| Crystal | Symmetry | Functional | Result |
|---|---|---|---|
| Sr2Pd3Sn4Ge | P-4m2 | r2SCAN meta-GGA | absolute value of eQV_zz/h at the germanium nucleus 47.3 MHz; frequency of the uppermost Ge NQR line 7.89 MHz |
| GdAuO3 | Pbcm | r2SCAN meta-GGA | enthalpy of formation -2.04 eV/atom |
| CdC10N2H8Br2 | Cmmm, No. 65 | r2SCAN+rVV10 | Br-site Vzz -13.8 ×10²¹ V/m²; bromine electric field gradient (EFG) asymmetry parameter 0.20; absolute value of eQV_zz/h at the bromine nucleus 103 MHz; frequency of the uppermost Br NQR line 51.7 MHz |
| GaSnS3 | P21, No. 4 | r2SCAN+rVV10 | 4s-projected local density of states at the Fermi level per eV per gallium atom 0.004; 4p-projected local density of states at the Fermi level per eV per gallium atom 0.026; 5s-projected local density of states at the Fermi level per eV per tin atom 0.31; 5p-projected local density of states at the Fermi level per eV per tin atom 0.051; 3p-projected local density of states at the Fermi level per eV per sulfur atom 0.18 |
| CsPrW2O8 | C2/c, No. 15 | r2SCAN meta-GGA | cell volume per atom 14.6 Å³/atom |
| NiGeF6 | R-3, No. 148 | r2SCAN+U | Ni-site Vzz -0.21 ×10²¹ V/m²; nickel electric field gradient (EFG) asymmetry parameter 0.00; absolute value of eQV_zz/h at the nickel nucleus 0.839 MHz; frequency of the uppermost Ni NQR line 0.420 MHz; Ge-site Vzz -0.42 ×10²¹ V/m²; germanium electric field gradient (EFG) asymmetry parameter 0.00 |
| CaBiS2F | P4/nmm | r2SCAN+rVV10 | electron effective mass in the ab plane 0.13 m₀; electron effective mass along c 10 m₀ |
| Y4Pd3Cu | Pmm2 | r2SCAN meta-GGA | hyperbolic window width 0.00 eV; average interband ε₂ between 800 and 2500 nm 32 |
| ordered Ba0.5Sr0.5As3 | Cm, No. 8 | r2SCAN+rVV10 | ε2 at 0.5 eV excluding the intraband (Drude) term 2.4; ε2 at 0.75 eV excluding the intraband (Drude) term 2.1; ε2 at 1 eV excluding the intraband (Drude) term 4.1; ε2 at 1.25 eV excluding the intraband (Drude) term 5.7; ε2 at 1.5 eV excluding the intraband (Drude) term 4.9; ε2 at 2 eV excluding the intraband (Drude) term 6.3 |
| Y4P3S | I4/mmm | r2SCAN meta-GGA | compression modulus 93 GPa |
| Cs4(O2)6Cl | Im-3 | r2SCAN meta-GGA | Cs-site Vzz 4.33 ×10²¹ V/m²; cesium electric field gradient (EFG) asymmetry parameter 0.00; absolute value of eQV_zz/h at the cesium nucleus 0.359 MHz; frequency of the uppermost Cs NQR line 0.077 MHz; Cl-site Vzz 0.00 ×10²¹ V/m²; O-site Vzz 18.3 ×10²¹ V/m² |
| Sc2MgNi2 | Immm | r2SCAN meta-GGA | hyperbolic window width 0.00 eV; average interband ε₂ between 800 and 2500 nm 31 |
| CsBeMnSe3 | Cmcm, No. 63 | r2SCAN+rVV10 | dNN(Be–Se) 2.23 angstrom; dNN(Mn–Se) 2.58 angstrom; dNN(Cs–Se) 3.55 angstrom |
| CsV2I8 | P-1, No. 2 | r2SCAN+U+rVV10 | density of states at the Fermi level with spin-orbit coupling 0.60 per eV per atom |
| K3P11 | Pbcn, No. 60 | r2SCAN+rVV10 | band gap pressure coefficient -130 meV/GPa; calculated dE_g/d ln V 1.97 eV; calculated direct-gap volume deformation potential aV 1.73 eV; B 15.1 GPa |
| ScMgZnAl | Pmmm, No. 47 | r2SCAN meta-GGA | Drude plasma energy ħΩ_p 5.43 eV; rms band velocity at the Fermi level 7.86 ×10⁵ m/s; resistivity–mean free path product (ρλ) 13.5 ×10⁻¹⁶ Ω m²; minimum plasma energy ħω_p 4.24 eV; Drude plasma energy (maximum over directions) 7.09 eV; ρ0λ along the best axis 8.17 ×10⁻¹⁶ Ω m² |
| PdTeO3 | C2/m, No. 12 | r2SCAN+rVV10 | electron effective mass 1.10 m₀ |
| Na2CoO3 | C2/m, No. 12 | HSE06 hybrid DFT | calculated band-gap energy 2.73 eV |
| BiAuOS | C2/m, No. 12 | r2SCAN meta-GGA | cell volume per atom 18.7 Å³/atom |
| Y2TiRh2 | C2/c, No. 15 | r2SCAN meta-GGA | dNN(Ti–Rh) 2.46 angstrom; dNN(Y–Rh) 2.95 angstrom |
| ZrIrPtCu | Pmmm | r2SCAN meta-GGA | maximum ρλ over the transport axes 32.0 ×10⁻¹⁶ Ω m² |
| NiSc2N2 | I4/mmm, No. 139 | r2SCAN meta-GGA | ε2 at 0.5 eV excluding the intraband (Drude) term 38; ε2 at 0.75 eV excluding the intraband (Drude) term 43; ε2 at 1 eV excluding the intraband (Drude) term 25; ε2 at 1.25 eV excluding the intraband (Drude) term 11; ε2 at 1.5 eV excluding the intraband (Drude) term 8.1; ε2 at 2 eV excluding the intraband (Drude) term 6.0 |
| LiPdAlF6 | P-31c | r2SCAN meta-GGA | B/G 2.11; vl 5.86 km/s; speed of sound (transverse waves) 3.16 km/s; average sound velocity 3.53 km/s; θD 474 K; minimum phonon thermal conductivity 1.4 W/m·K |
| Sc4NiGa | C2/c, No. 15 | r2SCAN meta-GGA | Ni-site Vzz -2.26 ×10²¹ V/m²; nickel electric field gradient (EFG) asymmetry parameter 0.51; absolute value of eQV_zz/h at the nickel nucleus 8.85 MHz; frequency of the uppermost Ni NQR line 4.61 MHz; Ga-site Vzz 7.48 ×10²¹ V/m²; gallium electric field gradient (EFG) asymmetry parameter 0.46 |